We ran PBE+D3(BJ) on monoclinic HfSSe (Pm) and found that its a is 6.325 angstrom, its b is 3.659 angstrom and its cell length c is 11.88 angstrom.
We ran DFT-PBE on Ga substituting for Ge in Mn3Ge (P63/mmc) (1 in 6) and found that its a is 5.164 angstrom, its cell length c is 4.174 angstrom, its average distance from the dopant site to its 12 nearest neighbors is 2.593 angstrom and its ΔV$_{atom}$/V$_{atom}$ is 0.192 %.
When rhombohedral MgFeO$_2$ (R$\bar{3}$m) is calculated with DFT-PBE, the a is 2.986 angstrom and the cell length c is 15.14 angstrom.
In the lab, SnO (P4/nmm) shows a = 3.81, c = 4.82 Å (B10 type) and a density of 6.446 g/cm³ (tetragonal). When α-SnO is calculated with PBE+D3(BJ), the a is 3.838 angstrom, the cell length c is 4.746 angstrom, the theoretical density is 6.400 g/cc, the ⟨d$_{NN}$⟩ is 2.243 angstrom and the average layer spacing d$_{avg}$ is 4.747 angstrom.